Calculated properties

A C atom (bonded to 3 H and O) of intact adsorbed SiMe3(OMe) on clean W(110) surface (0.88 nm⁻² coverage) was studied in RPBE ΔSCF on r2SCAN+rVV10 geometries (remark: its lab check passed, but had no case like this), where its C 1s XPS peak position on a Fermi-referenced binding-energy scale calibrated with one measured line equals 286.34 eV.
an isolated pair of neutral Al and Se atoms (lowest electronic state found, classical scattering by the repulsive part of the potential, by centre-of-mass energy) was studied in scalar-relativistic CCSD(T) (remark: not checked against measurements; the basis may hold a barely bound electron too tightly), where its momentum-transfer cross section at 1000 eV equals 0.952 Å² and its momentum-transfer cross section at 3000 eV equals 0.436 Å².
Te on C's site in 3C-SiC (F-43m) (charge +1, 1 unpaired electron, no free-carrier scattering, 1e20 defects/cm³) was studied in PBEsol (partly with r2SCAN force constants) + T-matrix and Boltzmann transport (remark: the same calculation in r2SCAN missed its lab check on dopants that give free carriers; the defect's scattering is probably a little low; leaves out scattering by the defect's spin or reorientation; may not be converged in the phonon mesh), where its relative reduction in κph (300 K) equals 66 % and its thermal resistivity increment ΔW (300 K) equals 4.0 m K/kW.
Within RPBE on r2SCAN geometries, Ni migration by the vacancy mechanism in WC (P-6m2) (on W's site, paired with a vacancy of W) (remark: the same calculation in r2SCAN missed its lab check) is found to have a Q at fixed vacancy concentration of 2.80 eV.
the elementary step C2H5* + * → CH3CH* + H* on Ru(10-15) was studied in rev-vdW-DF2 (remark: not checked against measurements), where its reaction energy with each species adsorbed separately equals -0.22 eV.
Within transition-state theory on optB88-vdW//r2SCAN+rVV10, tricarbonyl(trimethylenemethane)ruthenium adsorbed on clean Mo(110) surface (lateral cell area: 1.12 nm²) (remark: not checked against measurements; the adsorbed molecule has a nearly broken bond) is found to have an Arrhenius activation energy of molecular desorption at 250 °C of 5.00 eV, a log10 of the rate constant for non-dissociative desorption in s⁻¹ at 150 °C of -39.4, a log10 of the rate constant for non-dissociative desorption in s⁻¹ at 250 °C of -27.9, a log10 of the rate constant for non-dissociative desorption in s⁻¹ at 350 °C of -20.2 and a log10 of the rate constant for non-dissociative desorption in s⁻¹ at 450 °C of -14.7.
Substitutional Na on the Hf site in baddeleyite-type HfO2 (spin magnetic moments of 3 and 2 μB in charge states +2 and +1, respectively) was studied in HSE06 + one-dimensional multiphonon theory (remark: the spin is unsure; the same atoms are lower as another defect; the host also self-traps holes; such values missed their lab check badly, and real capture can be far faster), where its direct MPE hole capture cross section at 300 K (initial charge +1) equals 1e-18 cm², its direct MPE hole capture cross section at 150 K (initial charge +1) equals 1.6e-20 cm², its direct MPE hole capture cross section at 450 K (initial charge +1) equals 7.3e-18 cm², its hole trapping coefficient at 300 K via direct multiphonon emission, trap charge state +1 prior to capture equals 6.6e-12 cm³/s and its Ea(σp) near 300 K, q = +1 before capture equals 0.14 eV.
Within r2SCAN with spin–orbit coupling + Boltzmann transport with a constant mean free path, HgHf2 (I4/mmm) (cell and coordinates from the r²SCAN meta-GGA) (remark: the same calculation in r2SCAN missed its lab check; the lattice has imaginary phonons at 295 K in one or more functionals; the mean Hall coefficient's sign depends on the scattering that is assumed) is found to have an ordinary Hall coefficient for B ∥ a and ωcτ ≪ 1 at 295 K (RH < 0 for electrons) of 1.29 ×10⁻¹⁰ m³/C, a low-field ordinary Hall coefficient RH at 295 K for B ∥ c of 0.105 ×10⁻¹⁰ m³/C and a direction-averaged ordinary low-field Hall coefficient RH at 295 K (negative for electrons) of 0.898 ×10⁻¹⁰ m³/C.
Within DFT (PBEsol), polar orthorhombic (Pca21) HfO2 with Al on 6.25% of the cation sites and compensating vacancies on 1.56% of the O sites ((111) film at +1% biaxial strain, one quasi-random Hf30Al2O63 cell) (remark: not checked against measurements) is found to have a ⟨ε^S⟩, static relative permittivity of 24.3, a static dielectric constant normal to the film at fixed strain of 25.3, an average ion-clamped dielectric constant ε∞ of 5.02, a static dielectric constant along the long a axis at fixed strain of 20.5, a b-axis static k value at fixed strain of 25.8 and a static relative permittivity εr along the polar c-axis at constant strain of 26.7.
Within r2SCAN+rVV10, gallium-doped Hf0.5Zr0.5O2, antipolar orthorhombic phase (Pbca), 6.25% of cation sites doped, 1.56% of oxygen sites vacant as compensation (coherent with the (111) plane of the polar phase at +1% biaxial strain, in its own most stable orientation, one SQS supercell (Hf15Zr15Ga2O63)) is found to have an effective CN of Ga of 4.9, an average bond length lav of Ga of 1.973 Å, an effective CN of Hf of 6.8, an average bond length lav of Hf of 2.139 Å, an effective CN of Zr of 6.6 and an average bond length lav of Zr of 2.147 Å.
Within LDA + Landauer transport, the Cu (fcc)/VSi2 (C40) interface in the (111)/(0001) orientation (bottom layer first, 3 lower to 1 upper surface cells, strain at most 1.7%, close-packed rows parallel) (remark: the same calculation in r2SCAN missed its lab check on sharp joins of pure metals; an idealized interface; its magnetic state is unsure) is found to have a RA product of 3.00 fΩ m², a R̄ (incident from bottom Cu) of 80.6 %, a R̄ (incident from the upper VSi2) of 50.0 % and an areal Landauer conductance of 0.2175 ×10¹⁵ S/m².
Within optB88-vdW//rev-vdW-DF2, the reaction cyclo[C(C)CCHCHCH]* → CCHCHCHCC* on Al/Sc-terminated Al3Sc(111) (remark: the same calculation in rev-vdW-DF2 missed its lab check) is found to have an activation energy from the adsorbed reactant of 0.68 eV.